Relaxed structures from a DFT study of interstitial Li at the C core of the 30° Shockley partial in SiC (F-43m)

They can include metastable forms and reference structures, such as a clean host or a free molecule. Learned potentials proposed many of the starting structures, and made any amorphous part.

The defect in the dipole's cell (C288LiSi288, charge -1), relaxed in r2SCAN:
577
Lattice="16.4965 -15.1155 0.7512 15.6266 15.1155 -0.6638 0 0 12.3218" pbc="T T T"
C 9.609 7.23 -0.274
Si 20.343 5.353 -0.167
C 20.325 7.231 -0.172
Si 11.405 7.853 -0.19
Si 22.094 7.876 -0.229
C 11.423 9.748 -0.168
C 16.857 2.198 -0.055
Si 13.268 2.821 -0.092
Si 18.619 2.833 -0.08
C 13.225 4.711 -0.143
C 18.575 4.716 -0.124
Si 15.004 5.337 -0.122
C 14.989 7.225 -0.132
Si 16.77 7.854 -0.128
C 16.775 9.74 -0.103
Si 13.22 10.371 -0.107
Si 18.556 10.37 -0.124
C 18.581 12.254 -0.073
Si 11.607 0.301 0.035
C 13.266 12.261 -0.035
Si 15.066 12.898 -0.015
C 9.881 -0.337 0.087
Si 9.95 -2.213 0.213
Si 20.634 -2.188 0.179
C 22.52 -5.333 0.317
C 8.222 -2.9 0.33
C 24.321 -2.76 0.334
Si 8.234 -4.748 0.357
Si 24.315 -4.683 0.387
C 6.46 -5.375 0.452
Si 4.736 -2.221 0.54
C 4.786 -0.333 0.626
Si 26.148 -2.174 0.654
Si 3.079 0.313 0.722
C 31.674 -0.322 0.852
Si 29.925 0.317 0.901
C 3.238 2.21 0.909
C 26.301 -0.286 0.956
Si 5.062 2.823 0.964
Si 26.523 2.895 1.137
C 5.098 4.72 1.052
C 26.546 4.766 1.169
Si 6.907 5.314 1.185
Si 8.709 7.871 1.24
C 8.775 2.151 1.318
C 24.752 2.349 1.257
C 10.525 4.7 1.328
Si 22.996 5.395 1.286
C 22.983 7.262 1.294
Si 10.556 2.802 1.383
Si 21.273 2.849 1.401
C 15.906 4.711 1.426
C 21.238 4.731 1.365
Si 12.312 5.331 1.38
Si 17.679 5.341 1.416
C 12.305 7.225 1.365
C 17.659 7.224 1.408
Si 14.093 7.852 1.405
Si 19.434 7.855 1.38
C 14.107 9.743 1.433
C 19.43 9.732 1.402
Si 15.895 10.371 1.448
C 23.088 -0.309 1.49
Si 19.602 0.321 1.55
C 14.183 2.196 1.47
C 19.518 2.206 1.464
Si 15.952 2.825 1.472
C 15.937 12.261 1.51
Si 17.73 12.898 1.495
C 12.517 -0.323 1.601
C 17.848 -0.317 1.581
Si 8.919 0.268 1.598
Si 14.272 0.309 1.572
Si 24.727 0.53 1.592
C 14.398 -12.902 1.695
Si 16.184 -12.272 1.674
C 16.231 -10.381 1.732
Si 18.019 -9.755 1.744
Si 16.221 -4.719 1.737
C 16.176 -2.834 1.685
Si 12.597 -2.205 1.696
Si 17.944 -2.202 1.682
Si 12.691 -9.735 1.779
C 12.693 -7.856 1.795
C 18.033 -7.864 1.765
Si 14.466 -7.23 1.764
Si 19.821 -7.24 1.8
C 14.449 -5.347 1.75
C 19.812 -5.347 1.78
Si 10.881 -4.72 1.807
Si 21.599 -4.713 1.829
C 10.84 -2.842 1.765
C 21.558 -2.823 1.763
Si 23.334 -2.159 1.785
C 23.417 -7.886 1.918
Si 9.132 -7.229 1.889
C 9.114 -5.354 1.896
Si 7.339 -2.253 1.87
C 7.326 -0.451 1.871
C 25.22 -5.331 1.964
Si 5.575 -4.753 2.012
Si 27.026 -4.727 2.112
C 5.579 -2.89 2.051
Si 5.748 0.313 2.128
C 27.065 -2.834 2.189
Si 28.883 -2.216 2.264
C 2.208 -0.323 2.273
Si 0.453 0.314 2.325
C 29.026 -0.323 2.418
Si 27.295 0.323 2.506
C 5.956 2.187 2.511
C 27.377 2.224 2.646
Si 25.661 5.39 2.728
Si 7.802 2.737 2.775
Si 23.891 2.951 2.825
C 7.81 4.664 2.768
C 23.877 4.802 2.814
Si 9.604 5.316 2.839
C 9.608 7.228 2.808
C 22.165 2.226 2.94
C 13.223 4.708 2.938
Si 20.344 5.351 2.913
C 14.988 7.224 2.948
C 20.324 7.23 2.909
Si 11.403 7.853 2.891
Si 22.095 7.87 2.853
C 11.42 9.751 2.913
Si 22.225 0.333 3.04
C 11.491 2.184 2.966
C 16.859 2.198 3.023
Si 13.268 2.819 2.989
Si 18.62 2.832 2.999
C 18.576 4.716 2.955
Si 15.003 5.336 2.959
Si 16.769 7.852 2.953
C 16.776 9.74 2.979
Si 13.217 10.372 2.975
Si 18.557 10.366 2.96
C 13.259 12.264 3.047
C 18.592 12.257 3.017
C 15.193 -0.32 3.12
C 20.489 -0.309 3.117
Si 11.609 0.297 3.133
Si 16.945 0.312 3.105
Si 15.06 12.898 3.065
C 17.06 -12.905 3.202
Si 18.86 -12.28 3.212
C 13.51 -2.839 3.236
C 18.857 -2.832 3.247
Si 15.27 -2.205 3.21
C 9.855 -0.344 3.223
Si 13.528 -12.266 3.253
C 13.568 -10.376 3.303
C 18.907 -10.385 3.284
Si 20.704 -9.766 3.338
Si 15.348 -9.75 3.281
C 15.356 -7.861 3.3
Si 11.802 -7.231 3.344
Si 17.137 -7.235 3.301
C 11.785 -5.355 3.332
C 17.123 -5.347 3.286
Si 13.551 -4.721 3.288
Si 18.903 -4.72 3.303
Si 9.951 -2.218 3.318
Si 20.63 -2.194 3.263
C 10.031 -7.86 3.402
C 20.722 -7.866 3.355
Si 22.518 -7.242 3.43
C 22.522 -5.33 3.397
C 24.33 -2.75 3.41
C 6.455 -5.375 3.538
Si 8.222 -4.739 3.461
Si 24.318 -4.679 3.466
C 8.184 -2.847 3.483
Si 4.752 -2.244 3.637
Si 26.178 -2.186 3.731
Li 7.078 -0.662 3.749
C 4.91 -0.335 3.762
Si 3.133 0.302 3.831
C 31.658 -0.322 3.93
C 26.415 -0.318 4.047
Si 29.908 0.317 3.987
Si 24.772 0.528 3.956
C 3.251 2.2 3.997
Si 5.064 2.815 4.055
C 5.101 4.713 4.139
Si 26.537 2.902 4.22
C 26.551 4.769 4.246
C 24.78 2.342 4.342
Si 6.905 5.315 4.267
Si 8.707 7.871 4.32
C 8.76 2.129 4.421
C 10.52 4.694 4.41
C 21.235 4.729 4.445
Si 22.994 5.391 4.374
C 12.303 7.222 4.445
C 22.984 7.255 4.376
C 14.19 2.196 4.549
C 19.515 2.206 4.544
Si 10.561 2.797 4.468
Si 21.269 2.848 4.484
C 15.907 4.711 4.506
Si 12.312 5.329 4.461
Si 17.679 5.339 4.496
C 17.657 7.222 4.489
Si 14.092 7.85 4.485
Si 19.432 7.847 4.462
C 14.105 9.74 4.512
C 19.424 9.724 4.487
Si 15.892 10.369 4.529
C 23.196 -0.273 4.596
Si 14.298 0.309 4.644
Si 19.591 0.321 4.638
Si 15.957 2.826 4.551
C 15.93 12.259 4.588
Si 17.718 12.898 4.579
C 12.558 -0.329 4.669
C 17.842 -0.318 4.664
C 14.393 -12.902 4.775
Si 16.181 -12.272 4.754
C 16.229 -10.381 4.812
Si 18.018 -9.754 4.824
C 18.033 -7.862 4.846
Si 14.467 -7.23 4.844
C 14.449 -5.347 4.83
Si 16.221 -4.719 4.817
C 10.869 -2.866 4.835
C 16.175 -2.834 4.765
C 21.574 -2.809 4.843
Si 12.619 -2.213 4.77
Si 17.942 -2.203 4.763
Si 9.008 0.277 4.829
Si 12.694 -9.734 4.858
C 12.694 -7.855 4.874
Si 19.822 -7.237 4.882
C 19.816 -5.342 4.861
Si 10.894 -4.743 4.881
Si 21.605 -4.706 4.909
Si 23.363 -2.141 4.872
C 23.416 -7.886 4.998
Si 9.14 -7.256 4.958
C 9.133 -5.397 4.957
C 25.218 -5.331 5.045
Si 5.569 -4.78 5.107
Si 27.023 -4.728 5.197
C 5.569 -2.914 5.169
Si 7.351 -2.392 5.17
C 27.058 -2.835 5.281
C 2.187 -0.323 5.34
Si 28.874 -2.21 5.351
Si 0.441 0.315 5.392
Si 5.687 0.305 5.445
C 28.999 -0.315 5.516
Si 27.246 0.336 5.603
C 5.955 2.18 5.618
C 7.341 -0.517 5.698
C 27.375 2.23 5.731
C 7.808 4.67 5.849
Si 25.66 5.381 5.809
Si 7.804 2.753 5.879
Si 23.896 2.906 5.894
C 23.882 4.775 5.89
Si 9.605 5.319 5.922
C 9.608 7.228 5.888
Si 22.095 7.857 5.936
C 11.508 2.183 6.043
C 22.161 2.225 6.016
C 13.226 4.711 6.018
C 18.575 4.715 6.037
Si 15.006 5.338 6.039
Si 20.343 5.347 5.995
C 14.988 7.224 6.029
C 20.323 7.225 5.99
Si 11.404 7.852 5.972
Si 16.768 7.851 6.034
C 11.421 9.747 5.993
Si 18.549 10.364 6.044
Si 22.258 0.344 6.103
C 16.86 2.198 6.105
Si 13.279 2.824 6.068
Si 18.621 2.832 6.08
C 16.77 9.737 6.06
Si 13.217 10.37 6.054
C 18.565 12.247 6.099
C 13.261 12.26 6.125
Si 15.058 12.898 6.145
C 15.195 -0.319 6.207
C 20.504 -0.304 6.182
Si 11.691 0.296 6.2
Si 16.946 0.312 6.19
C 17.056 -12.904 6.28
Si 13.525 -12.265 6.336
Si 18.857 -12.278 6.296
C 13.516 -2.84 6.32
C 18.859 -2.83 6.326
Si 15.274 -2.205 6.293
Si 20.633 -2.188 6.339
C 9.997 -0.371 6.278
C 13.566 -10.376 6.384
C 18.905 -10.384 6.362
Si 20.704 -9.77 6.422
Si 15.346 -9.749 6.362
C 15.355 -7.86 6.381
C 20.721 -7.869 6.437
Si 11.802 -7.237 6.427
Si 17.137 -7.234 6.382
C 11.787 -5.36 6.416
C 17.123 -5.346 6.366
Si 13.553 -4.723 6.37
Si 18.904 -4.718 6.383
Si 10.009 -2.263 6.391
C 10.031 -7.869 6.485
Si 22.516 -7.243 6.511
C 22.519 -5.333 6.479
Si 8.267 -4.842 6.537
Si 24.314 -4.683 6.548
C 24.32 -2.76 6.494
C 6.467 -5.396 6.619
C 8.301 -3.024 6.559
Si 4.706 -2.233 6.732
Si 26.148 -2.174 6.814
C 4.732 -0.342 6.873
Si 3.041 0.315 6.928
C 31.66 -0.322 7.004
C 26.301 -0.286 7.115
Si 29.916 0.318 7.056
C 3.232 2.209 7.083
Si 5.061 2.808 7.158
C 5.098 4.709 7.225
Si 26.523 2.894 7.299
C 26.546 4.763 7.331
C 7.383 -0.517 7.416
C 24.751 2.347 7.418
Si 6.905 5.315 7.353
Si 22.996 5.385 7.448
Si 8.708 7.871 7.402
C 8.792 2.139 7.478
Si 10.572 2.805 7.546
C 10.528 4.7 7.488
C 21.237 4.727 7.526
Si 12.315 5.332 7.542
C 12.305 7.225 7.525
C 22.987 7.248 7.456
Si 19.436 7.853 7.542
C 14.192 2.197 7.631
C 19.518 2.205 7.626
Si 15.958 2.827 7.633
Si 21.273 2.846 7.562
C 15.908 4.713 7.587
Si 17.681 5.342 7.577
C 17.66 7.225 7.569
Si 14.092 7.851 7.567
C 14.103 9.741 7.594
C 19.433 9.732 7.563
Si 15.889 10.369 7.61
C 17.85 -0.317 7.745
C 23.087 -0.31 7.652
Si 9.019 0.257 7.731
Si 14.301 0.31 7.737
Si 19.603 0.321 7.712
C 15.921 12.258 7.671
Si 17.705 12.897 7.663
Si 16.179 -12.27 7.834
C 16.178 -2.833 7.849
Si 17.945 -2.202 7.845
C 12.562 -0.328 7.766
Si 24.726 0.529 7.753
C 14.394 -12.901 7.854
C 16.228 -10.379 7.892
Si 18.016 -9.753 7.905
Si 12.691 -9.737 7.941
C 18.031 -7.862 7.926
Si 14.466 -7.231 7.926
C 14.449 -5.347 7.913
C 19.811 -5.346 7.942
Si 16.222 -4.718 7.899
C 10.885 -2.868 7.928
C 21.557 -2.823 7.924
Si 12.628 -2.213 7.86
Si 23.334 -2.159 7.946
C 12.692 -7.857 7.958
Si 19.82 -7.239 7.963
Si 10.9 -4.746 7.97
Si 21.598 -4.713 7.99
Si 7.378 -2.313 8.034
C 23.415 -7.886 8.079
Si 9.146 -7.268 8.053
C 9.147 -5.419 8.06
C 25.219 -5.331 8.125
Si 5.583 -4.759 8.179
C 5.595 -2.888 8.215
Si 27.024 -4.728 8.273
C 27.062 -2.834 8.349
Si 28.88 -2.216 8.425
C 2.142 -0.325 8.433
Si 5.826 0.238 8.37
Si 0.415 0.317 8.484
C 29.022 -0.322 8.578
Si 27.292 0.324 8.666
C 5.996 2.142 8.681
C 27.375 2.224 8.808
Si 7.825 2.739 8.949
C 7.815 4.665 8.924
Si 25.663 5.385 8.897
Si 23.891 2.949 8.987
C 23.878 4.8 8.978
Si 9.608 5.319 9.001
C 9.609 7.229 8.968
Si 22.098 7.868 9.013
C 11.5 2.186 9.122
C 22.165 2.225 9.103
Si 13.273 2.821 9.149
C 13.226 4.71 9.098
C 18.577 4.716 9.117
Si 15.005 5.337 9.119
Si 20.345 5.351 9.074
C 14.989 7.225 9.109
C 20.326 7.23 9.069
Si 11.404 7.854 9.052
Si 16.77 7.853 9.114
C 16.775 9.739 9.138
C 11.419 9.751 9.074
Si 13.215 10.371 9.137
Si 18.556 10.371 9.12
Si 22.225 0.333 9.203
C 16.86 2.199 9.186
Si 18.621 2.833 9.161
C 13.254 12.263 9.209
C 18.582 12.255 9.168
Si 15.052 12.898 9.229
C 9.882 -0.351 9.313
C 15.196 -0.319 9.292
C 20.488 -0.309 9.28
Si 11.622 0.298 9.27
Si 16.947 0.313 9.272
C 17.047 -12.901 9.363
Si 13.526 -12.265 9.415
Si 18.849 -12.273 9.379
C 18.901 -10.38 9.444
Si 15.346 -9.748 9.443
C 17.122 -5.346 9.448
C 13.517 -2.839 9.408
C 18.856 -2.831 9.41
Si 15.275 -2.204 9.378
Si 20.63 -2.194 9.425
C 13.566 -10.376 9.465
Si 20.702 -9.768 9.504
C 15.355 -7.86 9.463
C 20.721 -7.867 9.517
Si 11.804 -7.234 9.513
Si 17.136 -7.234 9.463
C 11.79 -5.358 9.504
Si 13.554 -4.721 9.455
Si 18.902 -4.719 9.465
Si 9.968 -2.231 9.453
C 10.035 -7.868 9.577
Si 22.516 -7.242 9.592
C 22.521 -5.33 9.559
Si 8.246 -4.768 9.595
Si 24.317 -4.679 9.627
C 8.241 -2.911 9.566
C 24.33 -2.75 9.571
C 6.466 -5.38 9.694
Si 4.741 -2.22 9.792
Si 26.177 -2.186 9.893
C 4.803 -0.337 9.875
Si 3.082 0.309 9.966
C 31.641 -0.322 10.095
Si 24.773 0.528 10.119
C 26.417 -0.318 10.21
Si 29.898 0.318 10.151
C 3.242 2.205 10.151
Si 5.075 2.791 10.219
C 5.103 4.702 10.295
Si 26.537 2.902 10.385
C 26.552 4.77 10.415
Si 6.908 5.31 10.427
C 24.781 2.342 10.505
Si 22.994 5.396 10.536
C 22.985 7.26 10.539
Si 8.708 7.87 10.481
C 8.784 2.153 10.557
Si 10.561 2.804 10.627
Si 21.269 2.85 10.646
C 10.528 4.702 10.568
C 21.236 4.732 10.607
Si 12.314 5.332 10.621
C 12.306 7.225 10.605
C 17.66 7.224 10.649
Si 14.094 7.851 10.646
Si 19.435 7.856 10.621
C 19.432 9.733 10.642
C 14.186 2.196 10.711
C 19.515 2.207 10.707
Si 15.954 2.826 10.713
C 15.907 4.712 10.667
Si 17.68 5.342 10.657
C 14.106 9.741 10.672
Si 15.893 10.371 10.688
C 15.93 12.259 10.747
Si 17.72 12.899 10.732
C 12.526 -0.323 10.834
C 17.841 -0.317 10.829
C 23.197 -0.273 10.758
Si 8.925 0.261 10.819
Si 14.278 0.31 10.81
Si 19.591 0.322 10.802
C 14.388 -12.901 10.936
Si 16.175 -12.27 10.916
C 16.175 -2.834 10.932
Si 12.606 -2.207 10.935
Si 17.942 -2.202 10.927
C 7.32 -0.471 10.885
C 16.226 -10.379 10.974
Si 18.015 -9.751 10.985
Si 12.694 -9.733 11.024
C 12.694 -7.854 11.042
C 18.032 -7.859 11.006
Si 14.467 -7.229 11.009
Si 19.821 -7.235 11.042
C 14.449 -5.346 10.996
C 19.815 -5.341 11.022
Si 10.887 -4.726 11.046
Si 16.221 -4.718 10.981
C 10.857 -2.849 10.998
C 21.575 -2.809 11.004
Si 23.363 -2.141 11.034
Si 9.137 -7.24 11.127
C 9.127 -5.375 11.127
Si 21.605 -4.705 11.07
Si 7.346 -2.242 11.109
C 23.416 -7.888 11.158
C 25.218 -5.331 11.206
Si 5.579 -4.749 11.255
C 5.584 -2.89 11.292
Si 27.023 -4.728 11.359
C 27.058 -2.835 11.444
Si 5.793 0.261 11.438
Si 28.875 -2.21 11.514
C 2.172 -0.322 11.493
Si 0.435 0.316 11.554
C 29 -0.316 11.684
Si 27.247 0.336 11.768
C 5.974 2.165 11.765
C 27.376 2.229 11.895
Si 7.811 2.74 12.021
C 7.812 4.668 12.005
Si 25.657 5.392 11.974
Si 23.896 2.91 12.056
C 23.882 4.781 12.052
Si 9.606 5.319 12.08
C 11.496 2.19 12.204
C 22.162 2.227 12.177
C 20.505 -0.303 12.343
Si 22.259 0.345 12.265
C 17.054 -12.902 12.439
Si 18.855 -12.275 12.449
C 15.179 -0.319 12.369
Si 16.937 0.312 12.351
Si 13.526 -12.266 12.499
C 13.568 -10.376 12.547
C 18.904 -10.382 12.521
Si 15.347 -9.749 12.524
C 15.357 -7.861 12.544
Si 17.138 -7.234 12.544
C 17.124 -5.346 12.528
Si 13.547 -4.717 12.534
Si 18.905 -4.718 12.544
C 13.503 -2.835 12.485
C 18.86 -2.83 12.488
Si 15.265 -2.204 12.457
Si 20.704 -9.768 12.574
C 20.721 -7.867 12.593
Si 11.799 -7.226 12.591
C 11.779 -5.348 12.582
C 10.025 -7.851 12.654
Si 22.517 -7.244 12.671
